Calculated properties

| crystal | space group | system | method | remark | result |
|---|---|---|---|---|---|
| La2CrMoO8 (lanthanum chromium molybdenum oxide) | C2, No. 5 | +3% strain applied along the [001] axis | SevenNet-0 (machine-learned potential) | - | strain energy 2.105 meV atom⁻¹; uniaxial stress (tension positive) 0.512 GPa |
| PtS2Cl2 | C2/m | +0.8% uniaxial strain along [010] | vdW-DF3-opt2 | - | strain energy 0.352 meV atom⁻¹; uniaxial stress (tension positive) 0.813 GPa |
| AlInSi2S6 | Cm | +2.4% uniaxial strain along [100] | MACE-MPA-0+D3(BJ) (machine-learned potential) | - | strain energy 1.263 meV atom⁻¹; uniaxial stress (tension positive) 0.715 GPa |
| Ge2N4Si | Imma, No. 74 | -2.25% biaxial strain parallel to (001), zero out-of-plane strain | PBEsol | - | strain energy 18.64 meV atom⁻¹; average in-plane stress (tensile positive) -14.94 GPa |
| C2GeSi | P-6m2, No. 187 | +1% strain applied along the [1-100] axis | r2SCAN+D3(BJ) | - | strain energy 2.041 meV atom⁻¹; uniaxial stress (tension positive) 4.462 GPa |
| silicon phosphide (SiP) | P-3m1, No. 164 | +1% (0001) biaxial strain | r2SCAN+D3(BJ) | - | strain energy 2.616 meV atom⁻¹; average in-plane stress (tensile positive) 2.053 GPa |
| chalcopyrite cadmium germanium arsenide | I-42d, No. 122 | sheared by +2.4% between the [001] and [110] axes | PBEsol | - | strain energy 1.721 meV atom⁻¹; shear stress 0.923 GPa |
| B20 ruthenium monosilicide | - | -1% strain applied along the [110] axis | SOGGA11 | - | strain energy 1.088 meV atom⁻¹; uniaxial stress (tension positive) -2.456 GPa |
| CCrN2Nb2 | Immm, No. 71 | -1.5% (010) biaxial strain | PBEsol | doubtful | strain energy 9.536 meV atom⁻¹ |
| orthorhombic CsPbBr3 | Pnma | +0.8% uniaxial strain along [001] | LDA | - | strain energy 0.175 meV atom⁻¹; uniaxial stress (tension positive) 0.202 GPa |
| LiYS2 | I41/amd | +1.6% biaxial strain in the (001) plane, other dimensions held | PBEsol | - | strain energy 5.897 meV atom⁻¹; average in-plane stress (tensile positive) 2.840 GPa |
| intermetallic CoPdAg2In | P3m1, No. 156 | +0.8% (0001) biaxial strain | MACE-MPA-0 (machine-learned potential) | - | strain energy 1.088 meV atom⁻¹; average in-plane stress (tensile positive) 1.171 GPa |
| VFeF6 (vanadium iron fluoride) | R-3, No. 148 | -1% (0001) biaxial strain | MACE-MPA-0 (machine-learned potential) | - | strain energy 0.490 meV atom⁻¹; average in-plane stress (tensile positive) -0.617 GPa |
| Hg3MgS2Te2 | R3m, No. 160 | +1% (0001) biaxial strain | PBEsol | - | strain energy 1.373 meV atom⁻¹; average in-plane stress (tensile positive) 0.740 GPa |
| CeSnO4 (cerium tin oxide) | P4/mmm, No. 123 | -3% (001) biaxial strain | SevenNet-l3i5 (machine-learned potential) | - | strain energy 30.54 meV atom⁻¹; average in-plane stress (tensile positive) -13.11 GPa |
| MgCd2S3 | P-3m1 | -1.5% biaxial strain in the (0001) plane | r2SCAN | - | strain energy 4.591 meV atom⁻¹; average in-plane stress (tensile positive) -2.365 GPa |
| ZB gallium arsenide | - | +2% biaxial strain parallel to (110), zero out-of-plane strain | PBEsol+D3 | - | strain energy 9.614 meV atom⁻¹; average in-plane stress (tensile positive) 3.253 GPa |
| chalcopyrite zinc germanium arsenide | I-42d, No. 122 | +3.6% (110) biaxial strain | PET-OMat-S (machine-learned potential) | - | strain energy 23.78 meV atom⁻¹; average in-plane stress (tensile positive) 4.189 GPa |
| CdMgSTe | R3m, No. 160 | -1% (0001) biaxial strain | PBEsol | - | strain energy 1.519 meV atom⁻¹; average in-plane stress (tensile positive) -0.834 GPa |
| γ-indium monoselenide | - | -3% (0001) biaxial strain | rev-vdW-DF2 | - | strain energy 13.13 meV atom⁻¹; average in-plane stress (tensile positive) -2.448 GPa |
| Sn4GeTe5 | I4 | +1.12% shear strain between [100] and [001] | PET-OMat-S (machine-learned potential) | - | strain energy -1.199 meV atom⁻¹; shear stress -0.122 GPa |
| PbCdSnS3 (lead cadmium tin sulfide) | P3m1, No. 156 | +1.5% biaxial strain parallel to (0001), zero out-of-plane strain | LDA | - | strain energy 4.822 meV atom⁻¹; average in-plane stress (tensile positive) 2.342 GPa |
| 8H-SiC | P63mc | +3% uniaxial strain along [0001], other dimensions held | PBEsol | - | strain energy 15.10 meV atom⁻¹; uniaxial stress (tension positive) 15.27 GPa |
| zinc-blende beryllium selenide | - | -1.2% (111) biaxial strain | AM05 | - | strain energy 2.878 meV atom⁻¹; average in-plane stress (tensile positive) -2.338 GPa |
| Mg2SiO4 | Fd-3m | +3% biaxial strain in the (110) plane | SCAN+rVV10 | - | strain energy 20.97 meV atom⁻¹; average in-plane stress (tensile positive) 11.91 GPa |
| 3R-molybdenum diselenide | R3m, No. 160 | +2.4% (0001) biaxial strain | r2SCAN+rVV10 | - | strain energy 15.72 meV atom⁻¹; average in-plane stress (tensile positive) 4.928 GPa |
| intermetallic Pd4Au | Immm, No. 71 | +1.5% biaxial strain parallel to (010), zero out-of-plane strain | EAM (force field) | - | strain energy 7.703 meV atom⁻¹; average in-plane stress (tensile positive) 5.188 GPa |
| VPd2Au | P4/mmm | -0.75% uniaxial strain along [100] | SevenNet-0 (machine-learned potential) | - | strain energy 0.441 meV atom⁻¹; uniaxial stress (tension positive) -1.262 GPa |
| MgCdTe2 | P-4m2 | +2.4% biaxial strain in the (001) plane, other dimensions held | LAK | - | strain energy 9.682 meV atom⁻¹; average in-plane stress (tensile positive) 1.747 GPa |
| GeSi2 | P-3m1, No. 164 | +0.5% (0001) biaxial strain | GFN1-xTB (tight binding) | - | strain energy 0.582 meV atom⁻¹; average in-plane stress (tensile positive) 0.814 GPa |
| STeW | P-3m1, No. 164 | +0.8% (0001) biaxial strain | PET-MAD-S 1.6+D3(BJ) (machine-learned potential) | - | strain energy 1.521 meV atom⁻¹; average in-plane stress (tensile positive) 1.382 GPa |
| Hg4MgSe4Te | I-4m2, No. 119 | +3.6% (001) biaxial strain | vdW-DF2 | - | strain energy 7.035 meV atom⁻¹; average in-plane stress (tensile positive) 0.920 GPa |